r²SCAN+U+rVV10 predicts that MnRbCsBr4 (No. 11) has an electron effective mass along b of 0.41 m0, a conduction-band effective mass at 15° from [101] of 0.45 m0 and a conduction-band effective mass at 9° from [10−1] of 0.52 m0. DFT (r2SCAN) gives Sn2CaBa3O6 (No. 164) a m_n* parallel to the (001) plane of 0.50 m0 and an electron effective mass along [001] of 1.3 m0. DFT (r2SCAN) predicts that SnAg2CaF8 (No. 10) has a m_e* at 6° from the ab-plane normal of 0.53 m0, an electron effective mass along b of 0.59 m0 and an electron effective mass at 6° from the a axis of 0.62 m0. DFT (r2SCAN) predicts that ZrCrCuS4 (No. 10) has an effective mass of electrons in the [101] direction of 0.26 m0, an electron effective mass along b of 0.27 m0 and a conduction-band effective mass at 2° from [10−1] of 32 m0. r²SCAN+U gives VOF (vanadium(III) oxyfluoride) (No. 5) a m_n* at 9° to the bc-plane normal of 5.2 m0, an electron effective mass along b of 6.2 m0 and an electron mass 9° off the c-axis of 11 m0. r²SCAN+rVV10 gives O2F (dioxygen monofluoride) (No. 8) a conduction-band effective mass at 5° from [101] of 0.77 m0 and a conduction-band effective mass at 17° from [10−1] of 6.2 m0. r²SCAN+rVV10 gives CuZrI6 (C2) a conduction-band effective mass at 9° from [101] of 5.3 m0, an electron effective mass along b of 9.7 m0 and a conduction-band effective mass at 6° from [10−1] of 16 m0. r²SCAN+U predicts that MoSn2RbF8 (No. 2) has a m_n* at 18° to the bc-plane normal of 0.64 m0, an electron effective mass m_e* (19° off the b-axis) of 0.98 m0 and an electron mass 9° off the c-axis of 1.2 m0. r²SCAN+rVV10 predicts that CuGa2Se4O12 (No. 14) has an electron effective mass along b of 25 m0. DFT (r2SCAN) gives Tm3NdS6 (No. 11) an electron effective mass along b of 0.40 m0, a m_e* at 17° from the ab-plane normal of 0.89 m0 and an electron effective mass at 17° from the a axis of 1.4 m0. r²SCAN+U predicts that VZn2O4 (No. 74) has an electron effective mass along [001] of 3.5 m0, a m_e* along a of 6.9 m0 and an electron effective mass along b of 9.2 m0. DFT (r2SCAN) gives wittichenite (Cu3BiS3) an electron effective mass along [001] of 0.55 m0, a m_e* along a of 0.67 m0 and an electron effective mass along b of 2.2 m0. r²SCAN+rVV10 gives TmEr3Na4Se8 (No. 166) a m_n* parallel to the (001) plane of 0.45 m0 and an electron effective mass along [001] of 0.69 m0. r²SCAN+U+rVV10 predicts that MnPbKCl6 (No. 15) has a conduction-band effective mass at 13° from [101] of 4.0 m0, an electron effective mass along b of 7.6 m0 and a conduction-band effective mass at 16° from [10−1] of 17 m0. DFT (r2SCAN) predicts that KClO4 (potassium chlorate(VII)) (No. 62) has an electron effective mass along b of 0.59 m0, an electron effective mass along [001] of 0.61 m0 and a m_e* along a of 0.65 m0. DFT (r2SCAN) predicts that TmWO4Cl (P-1) has a conduction-band effective mass at 22° from [1−1−1] of 1.2 m0, a conduction-band effective mass at 23° from [1−11] of 1.8 m0 and an electron effective mass at 25° from the a axis of 2.5 m0. r²SCAN+U predicts that UTlF5 (No. 14) has an electron effective mass along [001] of 34 m0. DFT (r2SCAN) predicts that K4U5O21Te2 (No. 2) has an electron effective mass m_e* (3° off the b-axis) of 24 m0. r²SCAN+rVV10 gives USr2Rb3Se6 (No. 12) an electron effective mass at 8° from the a axis of 2.8 m0, a m_e* at 8° from the ab-plane normal of 8.2 m0 and an electron effective mass along b of 23 m0. DFT (r2SCAN) predicts that AlGa2MnS6 (No. 15) has an electron effective mass along b of 0.62 m0, an electron effective mass at 15° from the a axis of 1.4 m0 and a m_e* at 15° from the ab-plane normal of 3.7 m0. r²SCAN+U gives MgNiFeO9P2 (No. 62) an electron effective mass along b of 1.9 m0 and a m_e* along a of 5.8 m0. r²SCAN+rVV10 predicts that C8H6N3NaO2 (No. 15) has an electron effective mass at 2° from the a axis of 3.2 m0, an electron effective mass along b of 5.6 m0 and a m_e* at 2° from the ab-plane normal of 11 m0. DFT (r2SCAN) gives Pu3LaK4O12 (No. 139) a m_n* parallel to the (001) plane of 4.4 m0. DFT (r2SCAN) predicts that Cr2PdNa2O8 (No. 2) has an electron effective mass at 3° from the a axis of 0.87 m0, a conduction-band effective mass at 18° from [01−1] of 3.5 m0 and a conduction-band effective mass at 10° from [011] of 9.9 m0.